First-principles data

Task: estimate the HISS result for N on C's site with added H near the interface of nitrided SiO2 on the polar faces of 4H-SiC (Si-face 4H-SiC(0001)/nitrided SiO₂ interface 1, 1.4 Å on the 4H-SiC side) (remark: one site in one model; its depth differs with its charge; the same calculation in HSE06 missed its lab check).
Answer: +2/0 trap level above the valence band edge of 4H-SiC 2.41 eV